DFT results

Compound  Symmetry  Case  Method  Result
Li₃NpSn₂S₆  C2/m  119Sn Mössbauer spectrum  r2SCAN meta-GGA  Sn isomer shift relative to CaSnO₃ or SnO₂ 3.44 mm/s; nuclear quadrupole splitting of Sn -0.08 mm/s; principal component of the electric field gradient at the tin site 0.90 ×10²¹ V/m²; electric field gradient asymmetry η at the tin nucleus 0.39
Li₂AuSn  F4̄3m  119Sn Mössbauer spectrum  r2SCAN meta-GGA  Sn isomer shift relative to CaSnO₃ or SnO₂ 1.79 mm/s; nuclear quadrupole splitting of Sn 0.00 mm/s
NiSnAs  Pmn21  119Sn Mössbauer spectrum  r2SCAN meta-GGA  Sn isomer shift relative to CaSnO₃ or SnO₂ 2.24 mm/s; nuclear quadrupole splitting of Sn 0.97 mm/s; principal component of the electric field gradient at the tin site -11.6 ×10²¹ V/m²; electric field gradient asymmetry η at the tin nucleus 0.05
Sn  Pm-3m  119Sn Mössbauer spectrum  r2SCAN meta-GGA  Sn isomer shift relative to CaSnO₃ or SnO₂ 2.44 mm/s; nuclear quadrupole splitting of Sn 0.00 mm/s
In₃SnI₅  C2/c  119Sn Mössbauer spectrum  r2SCAN+rVV10  Sn isomer shift relative to CaSnO₃ or SnO₂ 3.90 mm/s; nuclear quadrupole splitting of Sn 0.16 mm/s; principal component of the electric field gradient at the tin site -1.74 ×10²¹ V/m²; electric field gradient asymmetry η at the tin nucleus 0.81
In₄SnS₇  Pmn2₁  119Sn Mössbauer spectrum  r2SCAN+rVV10  Sn isomer shift relative to CaSnO₃ or SnO₂ 3.54 mm/s; nuclear quadrupole splitting of Sn 1.15 mm/s; principal component of the electric field gradient at the tin site -13.8 ×10²¹ V/m²; electric field gradient asymmetry η at the tin nucleus 0.20
K₃Sn(HF₂)F₆  C2/c  119Sn Mössbauer spectrum  r2SCAN meta-GGA  Sn isomer shift relative to CaSnO₃ or SnO₂ -0.26 mm/s; nuclear quadrupole splitting of Sn -0.18 mm/s; principal component of the electric field gradient at the tin site 2.09 ×10²¹ V/m²; electric field gradient asymmetry η at the tin nucleus 0.54
Ba2In15Sn2  R-3m  119Sn Mössbauer spectrum  r2SCAN meta-GGA  Sn isomer shift relative to CaSnO₃ or SnO₂ 2.97 mm/s; nuclear quadrupole splitting of Sn 0.29 mm/s; principal component of the electric field gradient at the tin site -3.46 ×10²¹ V/m²; electric field gradient asymmetry η at the tin nucleus 0.00
CaBi₂SnO₈  Cmmm  119Sn Mössbauer spectrum  r2SCAN meta-GGA  Sn isomer shift relative to CaSnO₃ or SnO₂ 0.09 mm/s; nuclear quadrupole splitting of Sn -0.88 mm/s; principal component of the electric field gradient at the tin site 10.5 ×10²¹ V/m²; electric field gradient asymmetry η at the tin nucleus 0.18
SrAl2SnS6  C2/c  119Sn Mössbauer spectrum  r2SCAN+rVV10  Sn isomer shift relative to CaSnO₃ or SnO₂ 1.25 mm/s; nuclear quadrupole splitting of Sn -0.45 mm/s; principal component of the electric field gradient at the tin site 4.79 ×10²¹ V/m²; electric field gradient asymmetry η at the tin nucleus 0.96
Sr₂Cu₄Ga₃Sn  P4̄m2  119Sn Mössbauer spectrum  r2SCAN meta-GGA  Sn isomer shift relative to CaSnO₃ or SnO₂ 1.88 mm/s; nuclear quadrupole splitting of Sn 1.20 mm/s; principal component of the electric field gradient at the tin site -14.5 ×10²¹ V/m²; electric field gradient asymmetry η at the tin nucleus 0.00
K2HgSnSe4  I-42m  119Sn Mössbauer spectrum  r2SCAN+rVV10  Sn isomer shift relative to CaSnO₃ or SnO₂ 1.58 mm/s; nuclear quadrupole splitting of Sn 0.18 mm/s; principal component of the electric field gradient at the tin site -2.20 ×10²¹ V/m²; electric field gradient asymmetry η at the tin nucleus 0.00
PtZnSn  F-43m  119Sn Mössbauer spectrum  r2SCAN meta-GGA  Sn isomer shift relative to CaSnO₃ or SnO₂ 1.69 mm/s; nuclear quadrupole splitting of Sn 0.00 mm/s
SrLa2SnO  P4/mmm  119Sn Mössbauer spectrum  r2SCAN+rVV10  Sn isomer shift relative to CaSnO₃ or SnO₂ 1.74 mm/s; nuclear quadrupole splitting of Sn 0.01 mm/s
Ti₂Ni₉Sn  P4/mmm  119Sn Mössbauer spectrum  r2SCAN meta-GGA  Sn isomer shift relative to CaSnO₃ or SnO₂ 1.39 mm/s; nuclear quadrupole splitting of Sn -0.15 mm/s; principal component of the electric field gradient at the tin site 1.85 ×10²¹ V/m²; electric field gradient asymmetry η at the tin nucleus 0.00
CsRbSnTeSe2  C2/m  119Sn Mössbauer spectrum  r2SCAN+rVV10  Sn isomer shift relative to CaSnO₃ or SnO₂ 1.57 mm/s; nuclear quadrupole splitting of Sn 1.11 mm/s; principal component of the electric field gradient at the tin site -12.2 ×10²¹ V/m²; electric field gradient asymmetry η at the tin nucleus 0.79